First-principles data

Q: What does HSE06 give for a missing indium atom near the interface of In<sub>0.5</sub>Ga<sub>0.5</sub>As coherently grown on InP(001) (6.7 Å into the InP from interface 1, at a site bonded to 4 P) (remark: one site in one model; a metastable level; this method missed its lab check)?
A: The vertical level above valence band of In0.5Ga0.5As (charge -2 to -3) is 0.88 eV, the relaxation energy after the vertical transition (charge -2 to -3) is 0.40 eV, the vertical level above valence band of In0.5Ga0.5As (charge -3 to -2) is 0.25 eV, the relaxation energy after the vertical transition (charge -3 to -2) is 0.22 eV and the mass-weighted displacement ΔQ between the charge states (-2/-3) is 4.7 amu^½ Å.